First-principles data

Calculations on Ti₂Rh₅Ge (Pbam) with DFT-r2SCAN yield a Bader volume averaged over Ti sites of 8.9 Å3, a Bader volume averaged over Rh sites of 16.2 Å3 and a Bader volume averaged over Ge sites of 12.8 Å3.
With r²SCAN+rVV10, we obtain for ZrSb (P63/mmc) a N(EF) with SOC of 0.65 per eV per atom.
With r²SCAN+rVV10, we obtain for Rb₃Fe₂Se₄ (Pnma) a calculated direct band gap of 1.31 eV.
With DFT-r2SCAN, we obtain for Ni₅GaBi (P4/mmm) a main component Vzz of the EFG tensor at Ga of -2.25 ×10²¹ V/m², an EFG asymmetry (Ga) of 0.00, a magnitude of the Ga quadrupole coupling constant of 9.32 MHz, a highest Ga NQR frequency of 4.66 MHz, a main component Vzz of the EFG tensor at Bi of -25.2 ×10²¹ V/m² and an EFG asymmetry (Bi) of 0.00.
Calculations on Na₂NiRh₂S₆ (C2/m) with DFT-r2SCAN yield an electron DOS mass mde of 2.9 m_0, an effective density of states for electrons at T = 300 K of 1.3e+20 per cm³, an energy separation to the next conduction band of 0.27 eV, a hole effective mass mh* of 2.2 m_0, a density of states effective mass of holes of 5.3 m_0 and a 300 K effective density of valence-band states NV of 3e+20 per cm³.
With DFT-r2SCAN, we obtain for Cu2MnSnSe2S2 (C2) an electron DOS mass mde of 0.15 m_0, an effective density of states for electrons at T = 300 K of 1.5e+18 per cm³, an energy offset of the next same-spin conduction band of 1.16 eV, a hole effective mass mh* of 1.1 m_0, a density of states effective mass of holes of 1.7 m_0 and a 300 K effective density of valence-band states NV of 5.5e+19 per cm³.
With r²SCAN+rVV10, we obtain for Zn₂HfCl₈ (C2/m) an effective mass of electrons of 9.40 m_0.
Calculations on Cs2TlCa2F7 (I4/mmm) with r²SCAN shifted to the HSE06 gap yield a RI (long-wavelength limit) of 1.58, an electronic dielectric constant of 2.49, a refractive index at 589 nm of 1.59, a birefringence in the long-wavelength limit of 0.001, an optical birefringence at 589 nm of 0.001 and an Abbe number (νd) of 53.
Calculations on NbRu2Zn (P4/mmm) with DFT-r2SCAN yield a Nb 4d PDOS at EF (states/eV/Nb atom) of 0.26, a Ru 4d PDOS at EF (states/eV/Ru atom) of 0.50 and a Zn 3d PDOS at EF (states/eV/Zn atom) of 0.020.
Calculations on CsSnSbSe₃ (P2₁/m) with r²SCAN+rVV10 yield a first-neighbor distance r(Sn–Se) of 2.67 Å, a first-neighbor distance r(Sb–Se) of 2.70 Å and a first-neighbor distance r(Cs–Se) of 3.61 Å.
With DFT-r2SCAN, we obtain for Cu₂MgIn₂S₅ (Cm) an electron DOS mass mde of 0.15 m_0, an effective density of states for electrons at T = 300 K of 1.4e+18 per cm³, an energy separation to the next conduction band of 1.47 eV, a hole effective mass mh* of 0.84 m_0, a density of states effective mass of holes of 2.1 m_0 and a 300 K effective density of valence-band states NV of 7.4e+19 per cm³.
With DFT-r2SCAN, we obtain for NaNpO₂(CO₃) (Pmn2₁) an elastic shear modulus of 22.3 GPa, an E of 56.9 GPa, a Poisson's ratio (μ) of 0.28, a crystal density of 5.14 g/cm^3, a bulk modulus −V(∂P/∂V) of 26.0 GPa and a universal anisotropy index A^U of 7.1.